DFT results

[r2SCAN+rVV10] clean Si(001)-2×1, strained by +1.5% in its plane, neutral As atom on Si's site, 2.44 nm² cell (remark: a carrier lies partly on the slab's underside; the reference's carrier lies at the surface, so it depends on that one's depth): mean length of the As atom's bonds to the host (in the sixth atomic layer) = 2.44 Å, mean length of the As atom's bonds to the host (in the ninth atomic layer) = 2.44 Å